Calculated properties

Ta3MoMn4 (Im-3m)
functional: anisotropic Eliashberg theory in PBEsol
superconducting temperature by anisotropic Eliashberg theory: 0.2 K